Calculated properties

| Crystal | Space group | Functional | Field gradient Vzz (Pd) [×10²¹ V/m²] |
|---|---|---|---|
| MnPdPt2 | P4/mmm | r2SCAN | -1.25 |